First-principles data

CuZnGa$_3$ [P$\bar{1}$, triclinic] by r2SCAN -> unscreened plasma frequency 5.68 eV, v$_F$,rms 9.94 ×10⁵ m/s, interconnect figure of merit ρλ 15.7 ×10⁻¹⁶ Ω m², min. plasma freq. 4.96 eV, maximum plasma energy ħω_p 6.44 eV, ρ × λ (best axis) 12.7 ×10⁻¹⁶ Ω m²
BaPd$_2$P$_4$ [I4/mmm, tetragonal] by r2SCAN -> unscreened plasma frequency 2.85 eV, v$_F$,rms 5.03 ×10⁵ m/s, interconnect figure of merit ρλ 32.0 ×10⁻¹⁶ Ω m², min. plasma freq. 2.54 eV, maximum plasma energy ħω_p 2.99 eV, ρ × λ (best axis) 29.5 ×10⁻¹⁶ Ω m²
KLa4Te5 [Immm] by r²SCAN+rVV10 -> unscreened plasma frequency 3.06 eV, v$_F$,rms 5.19 ×10⁵ m/s, interconnect figure of merit ρλ 28.5 ×10⁻¹⁶ Ω m², min. plasma freq. 1.92 eV, maximum plasma energy ħω_p 3.71 eV, ρ × λ (best axis) 21.4 ×10⁻¹⁶ Ω m²
Ba$_5$Mg$_4$Ag [P4/mmm, tetragonal] by r2SCAN -> unscreened plasma frequency 3.52 eV, v$_F$,rms 4.62 ×10⁵ m/s, interconnect figure of merit ρλ 19.6 ×10⁻¹⁶ Ω m², min. plasma freq. 3.06 eV, maximum plasma energy ħω_p 3.74 eV, ρ × λ (best axis) 16.8 ×10⁻¹⁶ Ω m²
Ti5Pd6Cu [Immm] by r2SCAN -> unscreened plasma frequency 2.66 eV, v$_F$,rms 2.30 ×10⁵ m/s, interconnect figure of merit ρλ 19.6 ×10⁻¹⁶ Ω m², min. plasma freq. 2.49 eV, maximum plasma energy ħω_p 2.74 eV, ρ × λ (best axis) 17.1 ×10⁻¹⁶ Ω m²
Ce3Pb3Sn4 [Cmmm] by r2SCAN -> unscreened plasma frequency 3.25 eV, v$_F$,rms 4.59 ×10⁵ m/s, interconnect figure of merit ρλ 23.6 ×10⁻¹⁶ Ω m², min. plasma freq. 2.63 eV, maximum plasma energy ħω_p 3.66 eV, ρ × λ (best axis) 19.7 ×10⁻¹⁶ Ω m²
Nb$_2$InB [R$\bar{3}$m, rhombohedral] by r2SCAN -> unscreened plasma frequency 2.67 eV, v$_F$,rms 4.55 ×10⁵ m/s, interconnect figure of merit ρλ 33.6 ×10⁻¹⁶ Ω m², min. plasma freq. 2.66 eV, maximum plasma energy ħω_p 2.67 eV, ρ × λ (best axis) 32.5 ×10⁻¹⁶ Ω m²
Mg$_5$Pt [P$\bar{6}$2m, hexagonal] by r2SCAN -> unscreened plasma frequency 6.46 eV, v$_F$,rms 9.09 ×10⁵ m/s, interconnect figure of merit ρλ 11.1 ×10⁻¹⁶ Ω m², min. plasma freq. 6.33 eV, maximum plasma energy ħω_p 6.73 eV, ρ × λ (best axis) 10.3 ×10⁻¹⁶ Ω m²
SrIrGa$_2$ [R$\bar{3}$m, rhombohedral] by r2SCAN -> unscreened plasma frequency 4.74 eV, v$_F$,rms 7.16 ×10⁵ m/s, interconnect figure of merit ρλ 17.8 ×10⁻¹⁶ Ω m², min. plasma freq. 1.56 eV, maximum plasma energy ħω_p 5.71 eV, ρ × λ (best axis) 12.7 ×10⁻¹⁶ Ω m²
WRu$_7$ [P$\bar{6}$m2, hexagonal] by r2SCAN -> unscreened plasma frequency 5.84 eV, v$_F$,rms 4.71 ×10⁵ m/s, interconnect figure of merit ρλ 7.93 ×10⁻¹⁶ Ω m², min. plasma freq. 5.69 eV, maximum plasma energy ħω_p 6.11 eV, ρ × λ (best axis) 6.66 ×10⁻¹⁶ Ω m²
LaCuAsP [I4/mmm, tetragonal] by r2SCAN -> unscreened plasma frequency 4.98 eV, v$_F$,rms 10.2 ×10⁵ m/s, interconnect figure of merit ρλ 22.9 ×10⁻¹⁶ Ω m², min. plasma freq. 0.89 eV, maximum plasma energy ħω_p 6.07 eV, ρ × λ (best axis) 15.6 ×10⁻¹⁶ Ω m²
Sc2ZrZn9 [R-3m] by r2SCAN -> unscreened plasma frequency 3.23 eV, v$_F$,rms 3.52 ×10⁵ m/s, interconnect figure of merit ρλ 18.0 ×10⁻¹⁶ Ω m², min. plasma freq. 3.15 eV, maximum plasma energy ħω_p 3.40 eV, ρ × λ (best axis) 17.8 ×10⁻¹⁶ Ω m²